First-principles data

amorphous InGaZnO4 of low density (4.75 g/cm³), Ga atom (neighbours O at 1.84, 1.86 and 1.88 Å; H at 1.58 Å; nearest metal Ga at 3.22 Å; 1.58 Å from the defect) at an O vacancy holding one H (charge -1; as H on metal; the missing O was bonded to 2 In and 1 Ga; nearest metals Ga at 1.6 Å, In at 2.3 Å, Ga at 3.3 Å, In at 3.6 Å and In at 3.7 Å)
functional: r2SCAN
remark: not checked against measurements; a learned potential made the glass; metals trap two of the electrons, and in HSE06 such forms are almost never as stable as charge +1; without the cell's charged background, about 0.2 eV higher per unit of positive charge; with the core hole its sign may differ
Ga 1s binding energy shift in the initial-state approximation, relative to the Ga mean in the pristine film: 0.01 eV
ΔEB(Ga 1s, initial state) with respect to the same site in the defect-free cell: 0.18 eV